[r²SCAN+SOC] cubic VFe2Ga (space group Fm-3m, no. 225) (remark: doubtful: the gap is so narrow that the bands may be crossed or inverted): calculated band gap = 0.06 eV
[BLYP] trigonal Mg2CdZn3Te6 (space group P3m1, no. 156): average volume per atom = 34.5 Å^3/atom
[DFT-LDA] orthorhombic Ba2CuO3 (space group Immm, no. 71), under uniaxial strain of +0.5% in the [001] direction: average DOS within approximately ±0.2 eV of the Fermi level = 0.120 states/eV per atom
[HSE06 hybrid DFT] tetragonal Sc2Se (space group P4/nmm, no. 129), fixed Sc2S cell: average DOS within approximately ±0.2 eV of the Fermi level = 0.476 states/eV per atom
[DFT-LDA] trigonal Cu2TiP2 (space group P-3m1, no. 164): average volume per atom = 13.5 Å^3/atom
[PET-OMat-S (machine-learned potential)] cubic HfAuIn (space group F-43m, no. 216), biaxial ε∥ = +1%, (001) plane: average volume per atom = 22.7 Å^3/atom
[r²SCAN+D3(BJ)] orthorhombic Y3TaS7 (space group Cmcm, no. 63): hole effective mass (harmonic mean over directions) = 0.816 m_e
[PET-MAD-S 1.6+D3(BJ) (machine-learned potential)] tetragonal ordered Sc0.5In0.5N (space group I41/amd, no. 141): bulk modulus B = 200 GPa
[HSE06+D3(BJ)] trigonal ZrHf2S2Se4 (space group P3m1, no. 156): bulk modulus B = 44 GPa
[DFT-LDA] rhombohedral ScYO3 (space group R-3, no. 148): calculated direct gap Eg,dir = 4.576 eV
[HISS] orthorhombic Cu2SnGeO6 (space group Pmm2, no. 25) (remark: not the ground state): calculated band gap = 3.33 eV
[HSE06 hybrid DFT] tetragonal BaSc2AgZn (space group I4mm, no. 107): E_form = 0.00 eV atom⁻¹
[DFT (PBEsol)] cubic Ba2Ge (space group Fm-3m, no. 225) (remark: without LO-TO splitting): highest optical phonon frequency at Γ = 110 1/cm
[HSE06 hybrid DFT] cubic ScPdCuSn (space group F-43m, no. 216): single-crystal elastic constant C44 = 69.70 GPa, ν_VRH = 0.366
[r2SCAN meta-GGA] NaZn2GaO4 (space group I-42m): hole effective mass (harmonic mean over directions) = 0.799 m_e, highest Gamma-point phonon wavenumber of the calculated cell = 652.8 1/cm
[r2SCAN meta-GGA] monoclinic KZrAsO5 (space group C2/c, no. 15): average volume per atom = 14.6 Å^3/atom
[DFT (PBEsol)] hexagonal Mg6PdIn2 (space group P-62m, no. 189): average DOS within approximately ±0.2 eV of the Fermi level = 0.345 states/eV per atom
[PBEsol+SOC] NaTbO2 (space group I41/amd), +1% biaxial strain in the (001) plane: maximum local spin moment = 5.738 Bohr magnetons, largest absolute orbital contribution to an atom's magnetic moment = 1.320 Bohr magnetons
[DFT (PBEsol)] tetragonal BaSrCuO2Se (space group I4/mmm, no. 139), biaxial ε∥ = +0.5%, (001) plane (remark: without LO-TO splitting): highest optical phonon frequency at Γ = 473 1/cm
[DFT (PBEsol)] tetragonal Al2CTe (space group I-42d, no. 122): single-crystal elastic constant C13 = 77.65 GPa, single-crystal elastic constant C33 = 123.1 GPa, single-crystal elastic constant C44 = 80.06 GPa, ν_VRH = 0.264, vL (polycrystal) = 6.162 km/s, transverse wave speed cT in a polycrystalline solid = 3.491 km/s
[DFT-LDA] orthorhombic In4AlPAs4 (space group Imm2, no. 44), under uniaxial strain of +3% in the [100] direction (remark: doubtful: the gap is so narrow that the bands may be crossed or inverted): calculated direct gap Eg,dir = 0.091 eV
[TM] orthorhombic KGaH2 (space group Cmcm, no. 63) (remark: doubtful): hole effective mass (harmonic mean over directions) = 0.300 m_e
[rev-vdW-DF2] tetragonal CaPtN (space group P4/mmm, no. 123) (remark: without LO-TO splitting): highest optical phonon frequency at Γ = 835 1/cm
[HSE06 hybrid DFT] LuMoO4Br (space group P-1), +1.6% uniaxial strain along [001] (remark: without LO-TO splitting): highest optical phonon frequency at Γ = 987 1/cm
[PET-OMat-S (machine-learned potential)] monoclinic TaTi2CN2 (space group Cm, no. 8): average volume per atom = 10.5 Å^3/atom
[r²SCAN+SOC] orthorhombic Cu2GeSe3, biaxial ε∥ = -1%, (010) plane: average DOS within approximately ±0.2 eV of the Fermi level = 0.112 states/eV per atom
[r2SCAN meta-GGA] tetragonal CdPb4SSe4 (space group I-4m2, no. 119): lowest zone-center optical phonon frequency (negative if imaginary) = -39.38 1/cm
[r2SCAN meta-GGA] rhombohedral SrAl2HfO6 (space group R3, no. 146): E_form = -3.35 eV atom⁻¹
[SG4] Hf2ZrRh (space group P4/mmm): average volume per atom = 19.2 Å^3/atom
[HSE06 hybrid DFT] AuCuAl2Se4 (space group I-4), +2.25% shear strain between [100] and [001]: lowest zone-center optical phonon frequency (negative if imaginary) = 24.61 1/cm
[OFR2] Ca3SnGe2Te6 (space group P1) (remark: doubtful: it includes the strain energy of another functional's geometry): mixing enthalpy with respect to Pm CaGeTe2 and Pm CaSnTe2 = 0.912 meV atom⁻¹
[r2SCAN meta-GGA] Ag2FeSnS4 (space group Fmm2): maximum local spin moment = 3.363 Bohr magnetons